DFT results

1. Ba$_{3}$YSb$_{3}$ (space group #15): r2SCAN+rVV10 and r2SCAN Fröhlich α (electrons) 0.915, stabilisation energy of the electron polaron 16 meV, electron polaron mass 0.52 mₑ, Frohlich coupling strength for holes 0.597, hole polaron binding energy 10 meV, hole effective mass including the polaron correction 0.22 mₑ
2. Sr$_{3}$Ga$_{2}$P$_{4}$ (space group #15): r2SCAN meta-GGA Fröhlich α (electrons) 0.877, stabilisation energy of the electron polaron 27 meV, electron polaron mass 0.48 mₑ, Frohlich coupling strength for holes 0.855, hole polaron binding energy 28 meV, hole effective mass including the polaron correction 0.46 mₑ
3. Rb2Zn3S4 (space group Ibam): r2SCAN meta-GGA Fröhlich α (electrons) 1.55, stabilisation energy of the electron polaron 43 meV, electron polaron mass 0.36 mₑ, average ħω_LO 27 meV
4. scheelite-type SrZnF$_{4}$: r2SCAN meta-GGA Fröhlich α (electrons) 5.34, stabilisation energy of the electron polaron 210 meV, electron polaron mass 2.6 mₑ, Frohlich coupling strength for holes 17.0, average ħω_LO 36 meV